With HSE06, we obtain for O substituting for F in NiRhF6 (space group R-3) (4.17% O) (remark: doubtful: the run may have ended in a false, metastable or unconverged electronic or spin state) a calculated widest gap near the Fermi level of 2.176 eV and a calculated gap between filled and empty levels of 2.176 eV.